Computed values

Q: What does r2SCAN+rVV10 give for ScCr2AlO6 [R3]?
A: The cell volume per atom is 9.8 A^3/atom.